Computed values

α-Al$_2$O$_3$, technetium dopant on an aluminum site, charge 0, spin 1, about C1 symmetry, nucleus: Al with 6 O at 1.85 to 1.99 Å, 3.53 Å from the atom with the most spin by r2SCAN on HSE06 geometries (remark: the isotropic part lacks core polarization) => isotropic ²⁷Al hyperfine coupling a 7.17 MHz, axial ²⁷Al hyperfine coupling b (A∥ = a + 2b) 0.85 MHz